Calculated properties

Within PBEsol at r²SCAN's lattice, the C-Pt pair (C<sub>Si</sub>–Pt<sub>Si</sub>) in diamond cubic Si (Fd-3m) (defect charge 0, point group C3v) is found to have an average distance between the defect C and its 3 neighbouring Si atoms in a supercell of 64 lattice sites sampled at a single k-point of 1.967 Å.
A substitutional C impurity at the N site (C<sub>N</sub>) in sinoite (Si<sub>2</sub>N<sub>2</sub>O) (C1-symmetric defect with net charge -1) was studied in RPBE at r²SCAN's lattice, where its mean separation of the defect's carbon atom from 3 neighbouring silicon atoms equals 1.748 Å.
Within HSE06 at r²SCAN's lattice, C on N's site in β-Si3N4 (P63/m) (charge 0, C3h symmetry) is found to have a mean separation of the defect's carbon atom from 3 neighbouring silicon atoms of 1.811 Å.
C on O's site next to interstitial Li in α-quartz SiO2 (P3221) (charge 0, C1 symmetry) was studied in RPBE at r²SCAN's lattice (remark: further local modes may be missing), where its mean separation of the defect's carbon atom from 3 neighbouring silicon atoms equals 1.845 Å.